crystal & case & theory & remark & core-level C 1s binding-energy shift (relative to C bonded to 3 H and N in gaseous HNEtMe) [eV] \\
\hline
α-quartz SiO2(0001) with 9.7 geminal silanols per nm² & C atom (in C3H10N, which has no bond to the surface; bonded to 3 H and N) of reacted HNEtMe (turned into C3H10N (with H from the slab, with no bond to the surface)), coverage 0.70 per nm² & HSE06 ΔSCF on r2SCAN+rVV10 geometries & not checked against measurements; other products may be lower & 1.09 \\